Calculated properties

[RPBE ΔSCF on r²SCAN+rVV10 geometries] bare Al(111) surface, C atom (in C4H10AlO; bonded to 3 H and C; one of 2 alike) of the adsorbed product of the step AlMe2(OiPr) → AlMe(OiPr)* + Me*, adsorption density 0.91 nm⁻² (remark: its lab check passed, but had no case like this; the product may have lower forms; the hole is probably overscreened in this small cell): C 1s core-level binding energy (CLBE, Fermi-level reference, aligned to one measured peak) = 285.49 eV
[HSE06 ΔSCF on r²SCAN+rVV10 geometries] bare Ge(100) in the p(2×2) buckled-dimer reconstruction, C atom (in CH3Al; bonded to 3 H and Al) of the adsorbed product of the step AlMe2* → AlMe* + Me* (earlier: AlMe3 monomer dissociates at its bond to Me), adsorption density 0.78 nm⁻² (remark: its lab check passed, but had no case like this; the product may have lower forms): EB(C 1s) (adsorbate-free surface E_vac = 0, calibrated to one experimental line) = 288.23 eV
[PBEsol ΔSCF on r²SCAN+rVV10 geometries] Si(111)-2×2 with adatoms plus rest atoms, clean, C atom (bonded to O and 2 C, and to Si of the surface) of intact adsorbed acetylacetone (enol), adsorption density 0.65 nm⁻² (remark: the real surface's full reconstruction is left out; at best metastable, as a reacted form is lower): EB(C 1s) (adsorbate-free surface E_vac = 0, calibrated to one experimental line) = 290.70 eV
[RPBE ΔSCF on r²SCAN+rVV10 geometries] bare Pt(111) surface, C atom (bonded to H, N and C, and to Pt of the surface; one of 2 alike) of intact adsorbed pyridine, adsorption density 0.94 nm⁻² (remark: its lab check passed, but had no case like this): C 1s core-level binding energy (CLBE, Fermi-level reference, aligned to one measured peak) = 284.91 eV
[PBEsol ΔSCF on r²SCAN+rVV10 geometries] O-precovered Ru(0001) (0.25 ML, hcp sites, 2×2), C atom (bonded to 2 H, N and C; C-N 1.47 Å, C-C 1.52 Å; one of 2 alike) of intact adsorbed SiH2(NEt2)2, adsorption density 0.57 nm⁻² (remark: its lab check passed, but had no case like this; partly dissociated, with a bond stretched by over 18%; at best metastable, as a reacted form is lower; a bond of the surface opens): C 1s core-level binding energy (CLBE, Fermi-level reference, aligned to one measured peak) = 285.44 eV
[PBEsol ΔSCF on r²SCAN+rVV10 geometries] (101) surface of α-cristobalite SiO2 with a single-silanol density of 4.9 nm⁻², C atom (in C2H6O3P; bonded to 3 H and O; one of 2 alike) of the adsorbed product of the step O-H* + PO(OMe)3 → O-PO(OMe)2* + MeOH, adsorption density 0.61 nm⁻² (remark: its lab check passed, but had no case like this; the product may have lower forms): EB(C 1s) (adsorbate-free surface E_vac = 0, calibrated to one experimental line) = 292.46 eV
[r²SCAN ΔSCF on r²SCAN+rVV10 geometries] hydroxylated hexagonal La2O3(0001), with 10.0 OH per nm², C atom (in C2H6Al; bonded to 3 H and Al; one of 2 alike) of the adsorbed product of the step O-H* + AlMe3 → O-AlMe2* + CH4, coverage 0.83 per nm² (remark: its lab check passed, but had no case like this; one of several forms of this termination; the surface is metastable, as it has a lower form; the product may have lower forms; a little less sure, as it converged slowly): EB(C 1s) (adsorbate-free surface E_vac = 0, calibrated to one experimental line) = 287.24 eV
[r²SCAN ΔSCF on r²SCAN+rVV10 geometries] hydroxylated (0001) surface of α-Al2O3 with a bridging OH density of 15.3 nm⁻², C atom (in C4H10AlO4; bonded to 3 H and Al) of the adsorbed product of the step O-AlMe(OiPr)* + O3 → O-AlMe(OCMe2-OOOH)* (earlier: AlMe2(OiPr) monomer binds at O-H and loses Me as CH4), adsorption density 0.73 nm⁻² (remark: its lab check passed, but had no case like this; the product may have lower forms): EB(C 1s) (adsorbate-free surface E_vac = 0, calibrated to one experimental line) = 287.33 eV